Ni2SiTe4 (#160) by r2SCAN+rVV10 (remark: the magnetic order is undecided) => magnetic moment 0.04 μ_B/atom
TaSbAs (#12) by r²SCAN => magnetic moment 0.00 μ_B/atom
RuCrO5 (#44) by r2SCAN+rVV10 => magnetic moment 0.00 μ_B/atom
Y3BO3N2 (Pmmm) by r²SCAN => magnetic moment 0.00 μ_B/atom